Within r2SCAN, MgH(BH$_4$) (I2$_1$2$_1$2$_1$) is found to have a density of 0.85 g/cm3, a decomposition energy (negative if stable) of 22 meV per atom and a cohesive energy per atom of 3.03 eV per atom.

Within r2SCAN, CaAcV$_2$O$_6$ (Pmc2$_1$) (remark: the magnetic order is undecided) is found to have a magnetic moment of 0.0 μ_B/atom.